Computed values

gamma-Ge₃N₄ in Fd3̄m, Nᵢ center by r²SCAN with HSE06 band edges (remark: further charges may be stable) -> transition level ε(0/1-) measured from the VBM 2.28 eV, transition level ε(0/1-) measured down from the CBM 1.16 eV
GaAl3N4 in Pm, N on Al's site, site 1b at 1.0 0.5 0.5 by r²SCAN with HSE06 band edges -> transition level ε(2+/1+) measured from the VBM 1.14 eV, transition level ε(2+/1+) measured down from the CBM 3.79 eV, transition level ε(1+/0) measured from the VBM 2.23 eV, transition level ε(1+/0) measured down from the CBM 2.70 eV, transition level ε(0/1-) measured from the VBM 2.77 eV, transition level ε(0/1-) measured down from the CBM 2.16 eV
HfZrO4 in Pc, Al on Zr's site next to interstitial H, an ordered alloy by DFT-HSE06 (remark: the host may rearrange around Al_Zr(+1)) -> association energy for Fermi level at the host's own trapped hole's level (energy cost of separating the pair) 0.10 eV
Y₃ZrO₆ (213̄1) surface in R3̄, O-terminated, with Zr beneath, from the bulk band edges by DFT-r2SCAN -> CBM depth below vacuum 2.58 eV
zinc-blende GaAs in F-43m, Se on As's site next to a vacancy of As by DFT-r2SCAN (remark: the host may rearrange around Se_As–v_As(0); Se_As–v_As can rearrange into a lower defect; v_As can rearrange into a lower defect) -> association energy for Se_As[1+] + V_As[1-] ⇌ (Se_As–V_As)[0] (energy cost of separating the pair) 0.53 eV
Mg2CdSe3 in Cc, Cd on Se's site, site 4a at 0.37 0.09 0.12 by DD-RSH-CAM -> transition level ε(4+/3+) measured from the VBM 0.47 eV, transition level ε(4+/3+) measured down from the CBM 3.19 eV, transition level ε(3+/2+) measured from the VBM 0.63 eV, transition level ε(3+/2+) measured down from the CBM 3.04 eV, transition level ε(2+/1+) measured from the VBM 2.45 eV, transition level ε(2+/1+) measured down from the CBM 1.22 eV
L10 MnIr in P4/mmm, isolated V solute atom by DFT-r2SCAN (remark: it replaces Mn; with a chemical potential of -0.91 eV for the replaced atom) -> E_sol relative to the pure solute element -1.10 eV
hexagonal BaVSe3 in P63/mmc, (10-11) surface, ending in half a plane of Se over V by DFT-r2SCAN -> electron work function 5.62 eV
YAlO₃ perovskite, Eu_Y center by DFT-HSE06 -> full width at half maximum of the emission band at room temperature for hole capture at charge -1 0.69 eV
zinc-blende Si₀.₅Ge₀.₅, (Fᵢ + As_Si) complex, an ordered alloy by DFT-HSE06 (remark: As_Si–F_i(+2) can rearrange into a lower defect) -> spin magnetic moment in the +2 charge state 0 μ_B
3R-AgRhO₂, Sr_Ag center, in the growth that favours it most by r²SCAN with HSE06 band edges (remark: further charges may be stable) -> formation energy (EF = Eg/2) 3.07 eV
AgGaSSe in I-42d, random alloy by DFT-r2SCAN -> average first-neighbour Ag–S interatomic distance 2.55 Å, average first-neighbour Ag–Se interatomic distance 2.66 Å, average first-neighbour Ga–S interatomic distance 2.30 Å, average first-neighbour Ga–Se interatomic distance 2.41 Å